Ti2CrSi2 (No. 127); DFT-r2SCAN; reflectivity (450 nm): 52 %; reflectivity (550 nm): 55 %; reflectivity (633 nm): 53 %; reflectivity (650 nm): 53 %
CuZn(OH)3Cl (No. 11); r2SCAN+U+rVV10; closest O–H contact distance: 0.97 Å; closest Cu–O contact distance: 1.95 Å; closest Zn–O contact distance: 2.07 Å; closest H–Cl contact distance: 2.32 Å
BaMgIrSi (No. 129); DFT-r2SCAN; intraband plasma frequency: 3.81 eV; √⟨v_F²⟩: 6.55 ×10⁵ m/s; resistivity–mean free path product (ρλ): 25.3 ×10⁻¹⁶ Ω m²; minimum unscreened plasma frequency: 1.46 eV; ħω_p (max): 4.55 eV; ρλ product along the best axis: 18.3 ×10⁻¹⁶ Ω m²
V2Pd2C (R-3m); DFT-r2SCAN; reflectivity (450 nm): 60 %; reflectivity (550 nm): 62 %; reflectivity (633 nm): 61 %; reflectivity (650 nm): 60 %
K2Cd(SeCN)4·2H2O (No. 15); r2SCAN+rVV10; average QTAIM atomic volume of K: 21.0 Å^3; average QTAIM atomic volume of Cd: 19.4 Å^3; average QTAIM atomic volume of C: 11.8 Å^3; average QTAIM atomic volume of O: 19.4 Å^3; average QTAIM atomic volume of N: 22.7 Å^3; average QTAIM atomic volume of H: 2.2 Å^3
BaPt4As6 (C2/c); DFT-r2SCAN; VB1–VB2 splitting: 0.32 eV
LiEu3SiO4Cl3 (No. 53); DFT-r2SCAN; electron effective mass for density of states calculations: 0.31 m_0; effective density of states in the conduction band at room temperature: 4.3e+18 cm⁻³; gap to the next-higher conduction band in the same spin channel: 0.61 eV; separation between the spin-up and spin-down conduction band minima: 0.39 eV; mdh*: 34 m_0; effective density of states for holes at room temperature: 4.9e+21 cm⁻³
Fe2CrTi3(PO4)6 (No. 1); r2SCAN+U; opposite-spin valence band edge below the VBM: 2.55 eV; CBM offset between the two spin channels: 0.17 eV
BaYCuTe2S (No. 63); r2SCAN+rVV10; average QTAIM atomic volume of Ba: 26.9 Å^3; average QTAIM atomic volume of Y: 15.3 Å^3; average QTAIM atomic volume of Cu: 15.1 Å^3; average QTAIM atomic volume of Te: 40.4 Å^3; average QTAIM atomic volume of S: 27.4 Å^3
Cu3MgNi4O12 (No. 204); r2SCAN+U; electric field gradient Vzz at Cu: -11.8 ×10²¹ V/m²; asymmetry parameter η of the Cu EFG tensor: 0.25; abs(CQ) for Cu: 62.6 MHz; highest zero-field quadrupole resonance frequency of the Cu nuclei: 31.6 MHz; electric field gradient Vzz at Mg: 0.00 ×10²¹ V/m²; electric field gradient Vzz at Ni: -1.77 ×10²¹ V/m²
Na3RhO4 (No. 13); DFT-HSE06; calculated minimum direct band gap: 0.92 eV
Na4UO5 (No. 87); DFT-r2SCAN; shear modulus of elasticity: 39.9 GPa; E-modulus: 97.3 GPa; lateral contraction ratio ν: 0.22; density: 5.24 g/cm3; hydrostatic bulk modulus: 52.3 GPa; universal anisotropy: 0.93